First-principles data

Compound  System  Functional  Remark  Result
elementary step MoO2Br2* + Al* ⟶ MoO2Br* + AlBr* on Al-precovered Mo(110) at 14.3 Al per nm²  surface cell area 1.12 nm²  harmonic transition-state theory on rev-vdW-DF2  this method missed its lab check on clean surfaces' barriers; an adsorbed state may be short-lived; it may split as it lands; may be too fast, as any rise to the separated fragments isn't counted  common logarithm of the rate constant of the forward reaction in s⁻¹ per site, at 200 °C and unit coverages 7.6; common logarithm of the rate constant of the forward reaction in s⁻¹ per site, at 300 °C and unit coverages 8.5; common logarithm of the rate constant of the forward reaction in s⁻¹ per site, at 400 °C and unit coverages 9.2
conversion of adsorbed AlH3Cl and adsorbed NiCl into adsorbed AlH2Cl and adsorbed NiHCl on Al-terminated Ni2Al3(10-11)  -  harmonic transition-state theory on rev-vdW-DF2  this method missed its lab check on barriers  common logarithm of the rate constant of the forward reaction in s⁻¹ per site, at 200 °C and unit coverages 7.6; common logarithm of the rate constant of the forward reaction in s⁻¹ per site, at 300 °C and unit coverages 8.6; common logarithm of the rate constant of the forward reaction in s⁻¹ per site, at 400 °C and unit coverages 9.2; lg(k_rev/s⁻¹) at 300 °C, site-normalised, unit coverages 7.6
the reaction SiH2Cl2* → SiH2Cl* + Cl* on Ni/Si-terminated NiSi(111) precovered with 1.9 (Cp) per nm²  1.54 nm² cell  harmonic transition-state theory on rev-vdW-DF2  this method missed its lab check on clean surfaces' barriers; an adsorbed state may be short-lived; getting through the layer probably has a higher barrier; only an estimate, as no saddle converged  log10(k_1/s⁻¹), forward step, T = 200 °C 11.4; log10(k_1/s⁻¹), forward step, T = 300 °C 11.4; log10(k_1/s⁻¹), forward step, T = 400 °C 11.3
the reaction HfCp2* + H* → Hf(Cp)* + CpH* on Hf/N-terminated HfN(100)  -  harmonic transition-state theory on rev-vdW-DF2  this method missed its lab check on barriers; only an estimate, as no saddle converged  common logarithm of the rate constant of the forward reaction in s⁻¹ per site, at 200 °C and unit coverages -15.9; common logarithm of the rate constant of the forward reaction in s⁻¹ per site, at 300 °C and unit coverages -10.8; common logarithm of the rate constant of the forward reaction in s⁻¹ per site, at 400 °C and unit coverages -7.1; lg(k_rev/s⁻¹) at 300 °C, site-normalised, unit coverages -2.0
CH3CHCCHCCHCH* dissociation to CH3CCCHCCHCH* + H* on the CoSi2(110) surface exposing both Co and Si  -  harmonic transition-state theory on RPBE//rev-vdW-DF2  -  log10(k_1/s⁻¹), forward step, T = 200 °C -0.6; log10(k_1/s⁻¹), forward step, T = 300 °C 1.7; log10(k_1/s⁻¹), forward step, T = 400 °C 3.4; lg(k_rev/s⁻¹) at 300 °C, site-normalised, unit coverages 6.9
SiI2N(CH3)2* → N(CH3)2* + SiI2* on the Si-terminated HfSi(210) surface (b < c < a)  -  harmonic transition-state theory on rev-vdW-DF2  this method missed its lab check on barriers; only an estimate, as no saddle converged  log10(k_1/s⁻¹), forward step, T = 200 °C 9.4; log10(k_1/s⁻¹), forward step, T = 300 °C 9.9; log10(k_1/s⁻¹), forward step, T = 400 °C 10.3; lg(k_rev/s⁻¹) at 300 °C, site-normalised, unit coverages 10.7
the reaction O3* → O2* + O* on Ru(10-15) precovered with 2.2 tmm per nm²  1.35 nm² cell, tmm: trimethylenemethane  harmonic transition-state theory on r²SCAN+rVV10//rev-vdW-DF2  the same calculation in rev-vdW-DF2 missed its lab check on clean surfaces' barriers; an adsorbed state may be short-lived; it may split as it lands; the layer has a lower arrangement that the search missed; the layer rearranges into a higher form than its reference, and a lower one may exist; the search may have missed a lower arrangement of the layer; the barrier may be far too high, as the top wasn't joined to the reactant; no saddle, as the path falls straight to the products; further bonds break past the saddle  log10(k_1/s⁻¹), forward step, T = 200 °C 6.5; log10(k_1/s⁻¹), forward step, T = 300 °C 7.6; log10(k_1/s⁻¹), forward step, T = 400 °C 8.3
dissociation of adsorbed CH3C into CH2C* and H* on Al-terminated NiAl(100)  -  harmonic transition-state theory on RPBE//rev-vdW-DF2  -  log10(k_1/s⁻¹), forward step, T = 200 °C -2.1; log10(k_1/s⁻¹), forward step, T = 300 °C 0.4; log10(k_1/s⁻¹), forward step, T = 400 °C 2.2; lg(k_rev/s⁻¹) at 300 °C, site-normalised, unit coverages 2.8
reaction Cu(P(CH3)3)(Cp)* → Cu(Cp)* + P(CH3)3* on Al/Cu-terminated θ-CuAl2(101)  -  harmonic transition-state theory on optB88-vdW//rev-vdW-DF2  the same calculation in rev-vdW-DF2 missed its lab check on barriers; a bond is so stretched that an adsorbate may be little more than its pieces  log10(k_1/s⁻¹), forward step, T = 200 °C 7.0; log10(k_1/s⁻¹), forward step, T = 300 °C 8.0; log10(k_1/s⁻¹), forward step, T = 400 °C 8.8
the reaction H2* → 2 H* on Si-terminated tetragonal WSi2(112) precovered with 4.8 CH per nm²  1.24 nm² cell  harmonic transition-state theory on optB88-vdW//rev-vdW-DF2  the same calculation in rev-vdW-DF2 missed its lab check on clean surfaces' barriers; the surface itself rearranges  log10(k_1/s⁻¹), forward step, T = 200 °C 3.4; log10(k_1/s⁻¹), forward step, T = 300 °C 4.5; log10(k_1/s⁻¹), forward step, T = 400 °C 5.2; lg(k_rev/s⁻¹) at 300 °C, site-normalised, unit coverages -3.8; base-10 logarithm of the reaction probability per incident gas molecule at 300 °C, if not blocked by the layer -6.9
step cyclo[C(CH3)(O)CHCHCHCH]* → (C5H4CH3)* + O* on Pt(111)  -  harmonic transition-state theory on rev-vdW-DF2  this method missed its lab check on barriers  log10(k_1/s⁻¹), forward step, T = 200 °C 3.5; log10(k_1/s⁻¹), forward step, T = 300 °C 5.3; log10(k_1/s⁻¹), forward step, T = 400 °C 6.5; lg(k_rev/s⁻¹) at 300 °C, site-normalised, unit coverages 3.2
RuH2(PF3)4* → RuH2(PF3)3* + PF3* on Al-terminated RuAl(100) with 14.9 preadsorbed Al atoms/nm²  surface cell area 1.61 nm²  harmonic transition-state theory on optB88-vdW//rev-vdW-DF2  the same calculation in rev-vdW-DF2 missed its lab check on clean surfaces' barriers; the layer is metastable; may be too fast, as any rise to the separated fragments isn't counted  log10(k_1/s⁻¹), forward step, T = 200 °C 7.4; log10(k_1/s⁻¹), forward step, T = 300 °C 8.5; log10(k_1/s⁻¹), forward step, T = 400 °C 9.3; log10 γ at 300 °C, γ = reaction probability per gas-surface collision -2.4
reaction CH3CHCH* → CH3CCH* + H* on Al-terminated D023-ZrAl3(110)  -  harmonic transition-state theory on rev-vdW-DF2  this method missed its lab check on barriers  log10(k_1/s⁻¹), forward step, T = 200 °C 4.2; log10(k_1/s⁻¹), forward step, T = 300 °C 5.7; log10(k_1/s⁻¹), forward step, T = 400 °C 6.8; lg(k_rev/s⁻¹) at 300 °C, site-normalised, unit coverages 4.2
dissociation step *Rh(CH3)(CO)2 → *Rh(CO)2 + *CH3 on the (100) facet of Rh  -  harmonic transition-state theory on RPBE//rev-vdW-DF2  -  log10(k_1/s⁻¹), forward step, T = 200 °C 12.3; log10(k_1/s⁻¹), forward step, T = 300 °C 12.4; log10(k_1/s⁻¹), forward step, T = 400 °C 12.5; lg(k_rev/s⁻¹) at 300 °C, site-normalised, unit coverages 9.9
the reaction PF2O* → PFO* + F* on Co(0001)  -  harmonic transition-state theory on optB88-vdW//rev-vdW-DF2  the same calculation in rev-vdW-DF2 missed its lab check on barriers  log10(k_1/s⁻¹), forward step, T = 200 °C 3.4; log10(k_1/s⁻¹), forward step, T = 300 °C 5.2; log10(k_1/s⁻¹), forward step, T = 400 °C 6.4; lg(k_rev/s⁻¹) at 300 °C, site-normalised, unit coverages 7.4
the reaction CH2CH(CH2)O* → CH2CH(CH)O* + H* on Ir(100)  -  harmonic transition-state theory on rev-vdW-DF2  this method missed its lab check on barriers  log10(k_1/s⁻¹), forward step, T = 200 °C 7.9; log10(k_1/s⁻¹), forward step, T = 300 °C 8.8; log10(k_1/s⁻¹), forward step, T = 400 °C 9.5; lg(k_rev/s⁻¹) at 300 °C, site-normalised, unit coverages 7.2